{"formula": "Pd8Ge", "sg": "I4/mmm", "xc": "LDA", "V/N [Å3/atom]": 14}
{"formula": "PdMoWV", "sg": "P4mm", "case": "ordered P4mm structure with 43% unlike-atom pairs", "xc": "HISS", "calculated band gap [eV]": 0.0}